trigonal Te [P3121], interstitial Ar / r2SCAN+rVV10 / distance from the Ar atom to its nearest neighbour, Te (charge 0): 3.09 Å